First-principles data

HI/anatase-TiO₂(101), clean surface, coverage 0.86 per nm², reacted: split into I (on Ti) and H (on O), 1 I-H bond opened | ωB97M-V//r2SCAN+rVV10 (remark: not checked against measurements; other products may be lower) | reactive adsorption energy from the gas (negative if exothermic) -1.01 eV
GaMe3 adsorbed on bare rutile SnO2(110), coverage 0.78 per nm², reacted: split into GaC2H6 (on O) and CH3 (on O), 1 Ga-C bond opened | RPBE-D3//r2SCAN+rVV10 (remark: not checked against measurements; electrons probably enter the slab's conduction band, so it's sensitive to the cell and method; depends on the slab's thickness; other products may be lower) | reactive adsorption energy from the gas (negative if exothermic) -3.02 eV